Simulation summary

- MgCd4Te5 in Imm2, +3.6% biaxial strain in the (010) plane, other dimensions held: GGA-PBE mean distance to the nearest neighbour 2.904 Å, shortest distance from Cd to its first shell of neighbours 2.917 Å, longest distance from Cd to its first shell of neighbours 2.949 Å
- HfZrTi2O8 in Pm, +3% uniaxial strain along [010], other dimensions held: GGA-PBEsol mean distance to the nearest neighbour 1.968 Å, shortest distance from O to its first shell of neighbours 1.881 Å, longest distance from O to its first shell of neighbours 2.320 Å
- K₂La₂Hf₃O₁₀ in I4/mmm, cell parameters taken from K₂La₂Ti₃O₁₀: GGA-PBE mean distance to the nearest neighbour 2.089 Å, mean distance from the Hf site to its first shell of neighbours 1.956 Å
- MoSi₇C₈ in R3m, uniaxially strained by +1% along [0001], zero transverse strain: r²SCAN mean distance to the nearest neighbour 1.899 Å, shortest distance from Mo to its first shell of neighbours 2.015 Å, longest distance from Mo to its first shell of neighbours 2.131 Å
- CuBr in P6₃mc, cell parameters taken from CuCl: r²SCAN mean distance to the nearest neighbour 2.303 Å, mean distance from the Br site to its 4 nearest neighbours 2.320 Å
- NaNbS₂ in P6₃/mmc, (10-10) in-plane biaxial strain of -3.6%, no out-of-plane cell relaxation: GGA-PBE mean distance to the nearest neighbour 2.531 Å, shortest distance from Nb to its first shell of neighbours 2.472 Å, longest distance from Nb to its first shell of neighbours 2.496 Å
- FeI₂, two-dimensional (2D) nanosheet: r²SCAN mean distance to the nearest neighbour 2.828 Å, height between the outermost atoms 3.215 Å, lattice constant a 4.031 Å, mean distance from the I site to its 3 nearest neighbours 2.828 Å
- PbCd₂Te₃ in P3m1, cell parameters taken from HgCd₂Te₃: GGA-PBEsol mean distance to the nearest neighbour 2.779 Å, mean distance from the Pb site to its 4 nearest neighbours 3.004 Å
- GaN in Fm-3m, cell parameters taken from ScN: GGA-PBE mean distance to the nearest neighbour 2.255 Å, mean distance from the Ga site to its 6 nearest neighbours 2.255 Å
- TiSeTe, two-dimensional (2D) nanosheet, +1% uniaxial strain along the shortest lattice vector: GGA-PBE mean distance to the nearest neighbour 2.627 Å, height between the outermost atoms 3.271 Å, shortest distance from Ti to its first shell of neighbours 2.540 Å, longest distance from Ti to its first shell of neighbours 2.811 Å, transverse strain in the plane -0.237 %
- SnSO₅ in Pnma, cell parameters taken from TiSO₅: GGA-PBE mean distance to the nearest neighbour 1.587 Å, mean distance from the Sn site to its 6 nearest neighbours 2.029 Å
- Pb2Hg2SeTe3 in Pm, on the lattice of Cd2Hg2SeTe3: GGA-PBEsol mean distance to the nearest neighbour 2.850 Å, mean distance from the Pb site to its 4 nearest neighbours 3.063 Å
- MgSc₂SiO₆ in P-6m2, cell parameters taken from MgIn₂SiO₆: GGA-PBE mean distance to the nearest neighbour 1.918 Å, mean distance from the Sc site to its 3 nearest neighbours 2.068 Å
- SnSb₂Te₄, two-dimensional (2D) nanosheet, +1% in-plane biaxial strain: GGA-PBEsol mean distance to the nearest neighbour 3.042 Å, height between the outermost atoms 10.89 Å, shortest distance from Sb to its first shell of neighbours 2.984 Å, longest distance from Sb to its first shell of neighbours 3.160 Å
- CaTiO₃ in P4mm, cell parameters taken from PbTiO₃: GGA-PBEsol mean distance to the nearest neighbour 1.976 Å, mean distance from the Ca site to its 8 nearest neighbours 2.602 Å
- La₂TiO₅ in Pnma, (010) in-plane biaxial strain of +2%, no out-of-plane cell relaxation: r²SCAN mean distance to the nearest neighbour 2.091 Å, shortest distance from Ti to its first shell of neighbours 1.792 Å, longest distance from Ti to its first shell of neighbours 2.036 Å
- Li₂Ag₃In₃ in Cm, (001) in-plane biaxial strain of +3%, no out-of-plane cell relaxation: GGA-PBE mean distance to the nearest neighbour 2.898 Å, shortest distance from In to its first shell of neighbours 2.847 Å, longest distance from In to its first shell of neighbours 3.364 Å
- SrFCl in P4/nmm, cell parameters taken from BaFCl: GGA-PBE mean distance to the nearest neighbour 2.849 Å, mean distance from the Sr site to its 4 nearest neighbours 2.603 Å
- InSbSe2 in P3m1, on the lattice of AuSbSe2: GGA-PBE mean distance to the nearest neighbour 2.730 Å, mean distance from the In site to its 4 nearest neighbours 2.798 Å
- ZnFeO₂ in Pmmm, cell parameters taken from CdFeO₂: GGA-PBE mean distance to the nearest neighbour 2.294 Å, mean distance from the Zn site to its 6 nearest neighbours 2.295 Å
- Ag₂S in Cmcm, (001) in-plane biaxial strain of -1.5%, no out-of-plane cell relaxation: GGA-PBEsol mean distance to the nearest neighbour 2.415 Å, shortest distance from Ag to its first shell of neighbours 2.404 Å, longest distance from Ag to its first shell of neighbours 2.595 Å
- ScAlO₃ in Cm, cell parameters taken from InAlO₃: r²SCAN mean distance to the nearest neighbour 1.915 Å, mean distance from the Sc site to its first shell of neighbours 2.108 Å
- CrPd₃Co₂O₆ in C2/m, (001) in-plane biaxial strain of +1.5%, no out-of-plane cell relaxation: GGA-PBEsol mean distance to the nearest neighbour 1.936 Å, shortest distance from Cr to its first shell of neighbours 1.952 Å, longest distance from Cr to its first shell of neighbours 1.952 Å
- ordered GeTe₀.₅Se₀.₅ in Pmc2₁, (001) in-plane biaxial strain of +2.4%, no out-of-plane cell relaxation: rVV10 mean distance to the nearest neighbour 2.677 Å, shortest distance from Ge to its first shell of neighbours 2.583 Å, longest distance from Ge to its first shell of neighbours 2.847 Å
- Al₄ZrC₄ in P-3m1, uniaxially strained by -3% along [1-100], zero transverse strain: GGA-PBE mean distance to the nearest neighbour 2.024 Å, shortest distance from Al to its first shell of neighbours 1.922 Å, longest distance from Al to its first shell of neighbours 2.213 Å
- Sn3ZrPtS7 in I4mm, on the lattice of Pb3ZrPtS7: GGA-PBEsol mean distance to the nearest neighbour 2.455 Å, mean distance from the Sn site to its first shell of neighbours 2.965 Å
- ordered In₀.₅Ga₀.₅Sb in P3m1, (0001) in-plane biaxial strain of -3%, no out-of-plane cell relaxation: GGA-PBE mean distance to the nearest neighbour 2.696 Å, shortest distance from Sb to its first shell of neighbours 2.666 Å, longest distance from Sb to its first shell of neighbours 2.833 Å
- Ni₂Ge in P6₃/mmc, uniaxially strained by +3% along [0001], zero transverse strain: GGA-PBEsol mean distance to the nearest neighbour 2.392 Å, shortest distance from Ni to its first shell of neighbours 2.296 Å, longest distance from Ni to its first shell of neighbours 2.634 Å
- TiAl₂ in Cmmm, cell parameters taken from MoAl₂: r²SCAN mean distance to the nearest neighbour 2.683 Å, mean distance from the Ti site to its 10 nearest neighbours 2.730 Å
- Ga4S3Te3 in Cm, on the lattice of In4S3Te3: PBE+D3(BJ) mean distance to the nearest neighbour 2.453 Å, mean distance from the Ga site to its first shell of neighbours 2.757 Å
- HfW in Pm-3m, +2.4% biaxial strain in the (110) plane, other dimensions held: GGA-PBEsol mean distance to the nearest neighbour 2.876 Å, shortest distance from Hf to its first shell of neighbours 2.876 Å, longest distance from Hf to its first shell of neighbours 2.921 Å
- In₂O₃ in P3₁21, (11-20) in-plane biaxial strain of +1%, no out-of-plane cell relaxation: r²SCAN mean distance to the nearest neighbour 2.143 Å, shortest distance from O to its first shell of neighbours 2.127 Å, longest distance from O to its first shell of neighbours 2.278 Å